DFT results

Q: What does r2SCAN molecular dynamics give for the recoil ejection of F from the surface of initially bare cubic TaN(100), then modified (added F: 1.3 per nm²) (kick along the outward normal to the F atom, which has 1 F-Ta bond to the surface and is outermost, 0.77 nm² cell at 0 K, one trajectory after a recoil of 6.29 eV) (remark: the fragment may still share charge with the slab where its flight was stopped)?
A: The E⊥(F) at t = 7 fs is 5.01 eV, the E⊥(F) at t = 15.13 fs is 3.57 eV, the E⊥(F) at t = 23.03 fs is 2.72 eV, the E⊥(F) at t = 33.92 fs is 2.12 eV and the E⊥(F) at t = 46.02 fs is 1.79 eV.